DFT results

| Crystal | Symmetry | Case | Theory | Remark | VBM depth below vacuum [eV] |
|---|---|---|---|---|---|
| rhombohedral KO<sub>3</sub>Br (11-20) | R3m, No. 160 | thickness t = 18.1 Å | PBEsol | - | 6.4 |
| 2H-WTe2 | P63/mmc | sheet, 3 layers | PBE0@PBE | - | 5.1 |
| hexagonal lithium niobite (11-20) | P6<sub>3</sub>/mmc, No. 194 | thickness t = 7.2 Å | PBEsol | - | 3.0 |
| PbSnO2 | Pmma | sheet, 2 layers | rev-vdW-DF2 | - | 4.4 |
| trigonal Cd<sub>2</sub>HgSeTe<sub>2</sub> (11-20) | P3m1, No. 156 | thickness t = 6.8 Å | HSEsol | - | 5.8 |
| rutile hafnium oxide (001) | - | thickness t = 8.1 Å | LDA | - | 5.3 |
| ordered Bi<sub>2</sub>S<sub>0.5</sub>Se<sub>2.5</sub> | - | nanosheet | PBE+D3 | doubtful | 5.9 |
| monoclinic ordered Sn<sub>0.75</sub>Ge<sub>0.25</sub>Se<sub>2</sub> | P2/m, No. 10 | nanosheet, 1-layer | HSE06@PBE | - | 6.3 |
| ordered Mo<sub>0.5</sub>W<sub>0.5</sub>Se<sub>2</sub> | - | substitutional chromium on the tungsten site (CrW) in a sheet, 25% Cr-doped | rev-vdW-DF2 | doubtful | 5.4 |
| monoclinic ordered Mg<sub>0.5</sub>Cd<sub>0.5</sub>ClBr | Cm, No. 8 | nanosheet, 1-layer | PBE+D3(BJ) | - | 7.3 |
| monoclinic lanthanum lutetium oxide (100) | P2<sub>1</sub>/m, No. 11 | thickness t = 11.9 Å | PBE+D4 | - | 5.2 |
| α-rhodium(III) oxide (0001) | - | thickness t = 7.0 Å | HSE06 | - | 6.0 |
| CuPt-ordered Ga2PAs | R3m | (11-20) surface, 6.0 Å film | PBE | - | 5.2 |
| HfZrO4 | Pmmn | (010) surface, 3.5 Å film | PBE0@PBE | - | 7.5 |
| wurtzite InN | P63mc | (10-10) surface, 9.2 Å film | PBEsol | - | 5.2 |
| rhombohedral ordered In<sub>0.5</sub>Ga<sub>0.5</sub>Se<sub>0.5</sub>Te<sub>0.5</sub> | R3m, No. 160 | nanosheet, 2L | r2SCAN+D3(BJ) | doubtful | 5.1 |
| orthorhombic In<sub>2</sub>AlP<sub>2</sub>Sb (100) | Imm2, No. 44 | thickness t = 6.3 Å | PBEsol+D3(BJ) | - | 4.9 |
| rhombohedral Li<sub>4</sub>AgCuSb<sub>2</sub> (11-20) | R3m, No. 160 | thickness t = 4.6 Å | vdW-DF-C09 | - | 3.2 |
| orthorhombic ordered Rb<sub>0.5</sub>K<sub>0.5</sub>CuO<sub>2</sub> (010) | Amm2, No. 38 | thickness t = 9.4 Å | PW91 | - | 3.4 |
| monoclinic zinc diphosphide (001) | - | thickness t = 3.7 Å | HSE06@PBE | - | 5.7 |
| monoclinic antimony trisulfide | C2/m, No. 12 | nanosheet, 2L | PBEsol+D3(BJ) | - | 5.7 |
| PbTiCl6 | R3 | sheet, 1 layer | LDA | doubtful | 7.6 |
| InAlPSb | R3m | (11-20) surface, 4.2 Å film | PBE | - | 5.3 |
| tetragonal strontium hafnate (100) | I4/mcm, No. 140 | thickness t = 8.6 Å | HSE06@PBE | - | 7.2 |